Formula & System & Method & Remark & Result \\
\hline
dissociation of adsorbed OH into H* and O* on Rh(111) at an O precoverage of 7.9 nm⁻² & slab area 1.01 × 10⁻¹⁴ cm² per cell & harmonic transition-state theory on rev-vdW-DF2 & this method missed its lab check on clean surfaces' barriers; the layer rearranges into a higher form than its reference, and a lower one may exist; the search may have missed a lower arrangement of the layer & log10 of the forward rate coefficient in s⁻¹ at 200 °C -0.4; log10 of the forward rate coefficient in s⁻¹ at 300 °C 1.9; log10 of the forward rate coefficient in s⁻¹ at 400 °C 3.6; log10 k$_b$ (s⁻¹ per site, unit coverages) at 300 °C 4.5 \\
reaction Sc(C2H5)Cp2* → ScCp2* + C2H5* on Al/Sc-terminated Al3Sc(111) & - & harmonic transition-state theory on optB88-vdW//rev-vdW-DF2 & the same calculation in rev-vdW-DF2 missed its lab check on barriers; the saddle has no imaginary mode on a rigid slab & log10 of the forward rate coefficient in s⁻¹ at 200 °C 12.4; log10 of the forward rate coefficient in s⁻¹ at 300 °C 12.4; log10 of the forward rate coefficient in s⁻¹ at 400 °C 12.4; log10 k$_b$ (s⁻¹ per site, unit coverages) at 300 °C 8.4 \\
surface reaction MoF$_2$_ads → MoF_ads + F_ads on Mo(110) with 3.6 × 10¹⁴ cm⁻² of preadsorbed F & slab area 1.12 × 10⁻¹⁴ cm² per cell & harmonic transition-state theory on r²SCAN+rVV10//rev-vdW-DF2 & the same calculation in rev-vdW-DF2 missed its lab check on clean surfaces' barriers & log10 of the forward rate coefficient in s⁻¹ at 200 °C 2.6; log10 of the forward rate coefficient in s⁻¹ at 300 °C 4.5; log10 of the forward rate coefficient in s⁻¹ at 400 °C 5.8; log10 k$_b$ (s⁻¹ per site, unit coverages) at 300 °C 5.8 \\
the reaction HCHO* → HCO* + H* on Co(0001) & - & harmonic transition-state theory on rev-vdW-DF2 & this method missed its lab check on barriers & log10 of the forward rate coefficient in s⁻¹ at 200 °C 12.0; log10 of the forward rate coefficient in s⁻¹ at 300 °C 12.2; log10 of the forward rate coefficient in s⁻¹ at 400 °C 12.3; log10 k$_b$ (s⁻¹ per site, unit coverages) at 300 °C 8.9; log10 of the reactive sticking coefficient at 300 °C 0.0 \\